DFT results

diamond (Fd-3m) with Sb on 3.12% of the C sites (5.5×10²¹ cm⁻³), periodic array of neutral dopants, at the undoped r2SCAN lattice, no spin-orbit coupling
functional: r²SCAN
remark: the same calculation in HSE06 missed its lab check; the Fermi level is uncertain
ε_F − ε_v: 4.333 eV